DFT results

[r²SCAN] m-ZrO₂, Os_Zr, ground-state configuration in each charge state (remark: not checked against measurements): relaxation volume (charge -1, Fermi level at the valence band top) = 1.2 Å³, relaxation volume (charge -1, Fermi level at the conduction band bottom) = 1.1 Å³
[HSE06] wurtzite GaN in P6₃mc, Si_N, ground-state configuration in each charge state (remark: not checked against measurements): relaxation volume (charge -1, Fermi level at the valence band top) = 18.7 Å³, relaxation volume (charge -1, Fermi level at the conduction band bottom) = 12.6 Å³, slope of the formation energy with tensile biaxial strain in the (001) plane (charge -1, Fermi level at the valence band top) = -315 meV/%, slope of the formation energy with tensile strain under uniaxial stress along [100] (charge -1, Fermi level at the valence band top) = -107 meV/%
[HSEsol] rutile SnO2 in P42/mnm, Al on Sn's site next to F on O's site, in its lowest form at each charge (remark: not checked against measurements): relaxation volume (charge +1, Fermi level at the valence band top) = -6.0 Å³, relaxation volume (charge +1, Fermi level at the conduction band bottom) = 2.5 Å³
[r²SCAN] beta-Si₃N₄, (Va_Si + Va_N) complex, ground-state configuration in each charge state (remark: not checked against measurements): relaxation volume (charge 0) = 5.7 Å³
[RPBE] θ-TaN in P-6m2, Ag_Ta (remark: not checked against measurements): relaxation volume = 3.0 Å³, slope of the formation energy with tensile biaxial strain in the (001) plane = -185 meV/%, slope of the formation energy with tensile strain under uniaxial stress along [100] = -66 meV/%
[HSE06] rock-salt MgO, (F_O + B_Mg) complex, ground-state configuration in each charge state (remark: not checked against measurements): relaxation volume (charge 0) = 10.4 Å³, slope of the formation energy with tensile biaxial strain in the (001) plane (charge 0, minimum over orientations) = -198 meV/%, slope of the formation energy with tensile biaxial strain in the (001) plane (charge 0, maximum over orientations) = -46 meV/%, slope of the formation energy with tensile strain under uniaxial stress along [110] (charge 0, minimum over orientations) = -131 meV/%, slope of the formation energy with tensile strain under uniaxial stress along [110] (charge 0, maximum over orientations) = 71 meV/%
[DD-r²SCAN] 4H-SiC, (B_Si + B_C) complex, ground-state configuration in each charge state (remark: the pair may not be bound; not checked against measurements): relaxation volume (charge -2, Fermi level at the valence band top) = -0.5 Å³, relaxation volume (charge -2, Fermi level at the conduction band bottom) = -1.5 Å³, slope of the formation energy with tensile biaxial strain in the (001) plane (charge -2, Fermi level at the valence band top) = 80 meV/%, slope of the formation energy with tensile strain under uniaxial stress along [100] (charge -2, Fermi level at the valence band top, minimum over orientations) = 31 meV/%, slope of the formation energy with tensile strain under uniaxial stress along [100] (charge -2, Fermi level at the valence band top, maximum over orientations) = 35 meV/%
[r²SCAN] monoclinic HfO2 in P21/c, vacancy of O next to a vacancy of O, in its lowest form at each charge (remark: the pair may not be bound; not checked against measurements): relaxation volume (charge +3, Fermi level at the valence band top) = -1.0 Å³, relaxation volume (charge +3, Fermi level at the conduction band bottom) = 1.6 Å³
[HSE06] monoclinic ordered Hf₀.₅Zr₀.₅O₂ in Pc, Pt_Hf, chemically ordered alloy, most stable configuration at every charge state (remark: not checked against measurements): relaxation volume (charge -1, Fermi level at the valence band top) = 1.7 Å³, relaxation volume (charge -1, Fermi level at the conduction band bottom) = -0.1 Å³
[HSE06] hafnon (HfSiO₄), (Va_Si + Va_O) complex, ground-state configuration in each charge state (remark: not checked against measurements): relaxation volume (charge -2, Fermi level at the valence band top) = 6.4 Å³, relaxation volume (charge -2, Fermi level at the conduction band bottom) = -1.5 Å³, slope of the formation energy with tensile biaxial strain in the (001) plane (charge -2, Fermi level at the valence band top) = -101 meV/%, slope of the formation energy with tensile strain under uniaxial stress along [100] (charge -2, Fermi level at the valence band top, minimum over orientations) = -88 meV/%, slope of the formation energy with tensile strain under uniaxial stress along [100] (charge -2, Fermi level at the valence band top, maximum over orientations) = -8 meV/%
[r²SCAN] monoclinic InGaZnO₄ in P2/m, Zn_In, cations ordered, energetically most favourable configuration at each charge (remark: not checked against measurements): relaxation volume (charge -1, Fermi level at the valence band top) = -5.5 Å³, relaxation volume (charge -1, Fermi level at the conduction band bottom) = -8.7 Å³, slope of the formation energy with tensile biaxial strain in the (001) plane (charge -1, Fermi level at the valence band top) = 40 meV/%, slope of the formation energy with tensile strain under uniaxial stress along [100] (charge -1, Fermi level at the valence band top) = 28 meV/%
[DD-r²SCAN] beta-Ga₂O₃, (Li_Ga + F_O) complex, ground-state configuration in each charge state (remark: not checked against measurements): relaxation volume (charge 0) = 1.4 Å³
[r²SCAN] TiN in Fm-3m, interstitial H, most stable site, H next to 4 Ti and 4 N (remark: rough, from a coarse k-mesh): relaxation volume = 3.4 Å³
[r²SCAN] rock-salt TiC in Fm-3m, Zr on Ti's site (remark: not checked against measurements): relaxation volume = 6.4 Å³, slope of the formation energy with tensile biaxial strain in the (001) plane = -158 meV/%, slope of the formation energy with tensile strain under uniaxial stress along [100] = -64 meV/%
[HSE06] cubic GaP, Oᵢ, at the lowest point of the migration energy curve (remark: not checked against measurements): relaxation volume (charge 0) = 12.7 Å³
[HSE06] α-quartz SiO2 in P3221, interstitial Na, in its lowest form at each charge (remark: not checked against measurements): relaxation volume (charge +1, Fermi level at the valence band top) = 13.4 Å³, relaxation volume (charge +1, Fermi level at the conduction band bottom) = 30.2 Å³, slope of the formation energy with tensile biaxial strain in the (001) plane (charge +1, Fermi level at the valence band top) = -72 meV/%, slope of the formation energy with tensile strain under uniaxial stress along [100] (charge +1, Fermi level at the valence band top, minimum over orientations) = -51 meV/%, slope of the formation energy with tensile strain under uniaxial stress along [100] (charge +1, Fermi level at the valence band top, maximum over orientations) = -2 meV/%
[r²SCAN] cubic diamond (C), (Hᵢ + Cᵢ) complex, ground-state configuration in each charge state: relaxation volume (charge -1, Fermi level at the valence band top) = 13.3 Å³, relaxation volume (charge -1, Fermi level at the conduction band bottom) = 12.4 Å³, slope of the formation energy with tensile biaxial strain in the (001) plane (charge -1, Fermi level at the valence band top, minimum over orientations) = -875 meV/%, slope of the formation energy with tensile biaxial strain in the (001) plane (charge -1, Fermi level at the valence band top, maximum over orientations) = -252 meV/%, slope of the formation energy with tensile strain under uniaxial stress along [110] (charge -1, Fermi level at the valence band top, minimum over orientations) = -453 meV/%, slope of the formation energy with tensile strain under uniaxial stress along [110] (charge -1, Fermi level at the valence band top, maximum over orientations) = -112 meV/%
[HSE06] wurtzite AlN in P6₃mc, (Va_Al + Hf_Al) complex, ground-state configuration in each charge state (remark: not checked against measurements): relaxation volume (charge -1, Fermi level at the valence band top) = 9.7 Å³, relaxation volume (charge -1, Fermi level at the conduction band bottom) = 2.7 Å³, slope of the formation energy with tensile biaxial strain in the (001) plane (charge -1, Fermi level at the valence band top) = -485 meV/%, slope of the formation energy with tensile strain under uniaxial stress along [100] (charge -1, Fermi level at the valence band top, minimum over orientations) = -179 meV/%, slope of the formation energy with tensile strain under uniaxial stress along [100] (charge -1, Fermi level at the valence band top, maximum over orientations) = -162 meV/%
[HSE06] diamond cubic Si in Fd-3m, Re_Si, ground-state configuration in each charge state: relaxation volume (charge -1, Fermi level at the valence band top) = 0.7 Å³, relaxation volume (charge -1, Fermi level at the conduction band bottom) = 3.5 Å³, slope of the formation energy with tensile biaxial strain in the (001) plane (charge -1, Fermi level at the valence band top) = -5 meV/%, slope of the formation energy with tensile strain under uniaxial stress along [110] (charge -1, Fermi level at the valence band top) = -2 meV/%
[r²SCAN] orthorhombic ScSi in Cmcm, Va_Si: relaxation volume (96-site supercell) = -2.0 Å³
[HSE06] alpha-Al₂O₃ in R-3c, Cd_Al, ground-state configuration in each charge state (remark: not checked against measurements): relaxation volume (charge +1, Fermi level at the valence band top) = 10.5 Å³, relaxation volume (charge +1, Fermi level at the conduction band bottom) = 18.8 Å³
[r²SCAN] hexagonal La₂O₃, (Si_La + F_O) complex, ground-state configuration in each charge state (remark: not checked against measurements): relaxation volume (charge 0) = 3.2 Å³, slope of the formation energy with tensile biaxial strain in the (001) plane (charge 0) = 25 meV/%, slope of the formation energy with tensile strain under uniaxial stress along [100] (charge 0, minimum over orientations) = -8 meV/%, slope of the formation energy with tensile strain under uniaxial stress along [100] (charge 0, maximum over orientations) = 11 meV/%
[DD-r²SCAN] CaF2 in Fm-3m, La on Ca's site, in its lowest form at each charge (remark: not checked against measurements): relaxation volume (charge 0) = 13.0 Å³
[r²SCAN] orthorhombic NiSi in Pnma, Cu_Ni: relaxation volume (192-site supercell) = 2.6 Å³, distance from the defect atom to the nearest Si atom = 2.32 Å, Bader charge of the Cu defect atom = -0.25 e